Task: estimate the r2SCAN+rVV10 result for monoclinic PdRuSbTe₃ in Pm.
Answer: incompressibility 102 GPa

Q: What does r²SCAN give for orthorhombic Ba₂TaP₃ in Cmcm?
A: The incompressibility is 52 GPa.

Q: What does r²SCAN give for rhombohedral Sc₃Hg₂N₂ in R3̄m?
A: The incompressibility is 117 GPa.

Task: estimate the r²SCAN result for monoclinic Ba₂SrMoO₆ in P2₁/c.
Answer: incompressibility 111 GPa

Task: estimate the GGA-PBEsol result for BaHfN2 in P4/nmm.
Answer: incompressibility 114 GPa

Task: estimate the r²SCAN result for Ca2HfTiO6 in Pc.
Answer: incompressibility 157 GPa

Q: What does r²SCAN give for tetragonal La₂Sc₂Si₂B in I4/mmm?
A: The incompressibility is 67 GPa.

Task: estimate the r2SCAN+rVV10 result for rhombohedral Bi₅Te₄Se₂Cl₂ in R3̄m.
Answer: incompressibility 27 GPa

Q: What does r2SCAN+rVV10 give for monoclinic Ra₅Sb₄Te₃ in C2/m?
A: The incompressibility is 29 GPa.

Q: What does r2SCAN+rVV10 give for monoclinic Nb₃W₂Si₃C in C2/m?
A: The incompressibility is 240 GPa.

Q: What does r2SCAN+rVV10 give for RbYMnTe3 in Cmcm?
A: The incompressibility is 23 GPa.

Q: What does r²SCAN give for ZrPtAu in I4mm?
A: The incompressibility is 180 GPa.

Task: estimate the r2SCAN+rVV10 result for tetragonal Nd₅Zn₄Cl₂ in I4/mmm.
Answer: incompressibility 58 GPa

Task: estimate the r²SCAN result for orthorhombic WRe₂Rh₃ in Pmma.
Answer: incompressibility 341 GPa

Task: estimate the r²SCAN result for tetragonal K₃PtO₄ in I4/mmm.
Answer: incompressibility 41 GPa

Q: What does r²SCAN give for monoclinic Sc₄ZrN₄ in C2/m?
A: The incompressibility is 177 GPa.

Task: estimate the r²SCAN result for Zr3SiB4 in P-6m2.
Answer: incompressibility 195 GPa

Task: estimate the r2SCAN+rVV10 result for tetragonal LiIn₂Al₂As₃Se₂ in I4̄m2.
Answer: incompressibility 53 GPa

Task: estimate the r²SCAN result for hexagonal BaPd₃Cu₂ in P6/mmm.
Answer: incompressibility 105 GPa

Q: What does r2SCAN+rVV10 give for tetragonal MgCd₂ZnTe₄ in I4̄2m?
A: The incompressibility is 44 GPa.

Task: estimate the r²SCAN result for hexagonal TiMoC₂ in P6₃/mmc.
Answer: incompressibility 314 GPa

Task: estimate the r²SCAN result for Ni6Ge2Si in P-62m.
Answer: incompressibility 187 GPa

Task: estimate the r²SCAN result for MgHf4Nb6Sn4C8 in P2/m.
Answer: incompressibility 141 GPa

Q: What does r2SCAN+rVV10 give for orthorhombic In₄As₃P in Pmm2?
A: The incompressibility is 63 GPa.

Task: estimate the r²SCAN result for monoclinic Sr₂PrSbO₆ in P2₁/c.
Answer: incompressibility 134 GPa

Q: What does r²SCAN give for PdAg3 in Pm-3m?
A: The incompressibility is 121 GPa.

Task: estimate the r2SCAN+rVV10 result for monoclinic PdAuBi₃ in P2₁/m.
Answer: incompressibility 64 GPa

Q: What does r2SCAN+D4 give for Y2SiBr2 in P-3m1?
A: The incompressibility is 25 GPa.

Task: estimate the r²SCAN result for orthorhombic BaAcSiO₃N in Pnma.
Answer: incompressibility 105 GPa

Task: estimate the r2SCAN+rVV10 result for trigonal In₄S₃Cl₃ in P3̄1m.
Answer: incompressibility 22 GPa

Q: What does r²SCAN give for triclinic Li₃V(SO₄)₃ in P1̄?
A: The incompressibility is 21 GPa.

Task: estimate the r²SCAN result for monoclinic Sn₅O₆ in P2₁/c.
Answer: incompressibility 30 GPa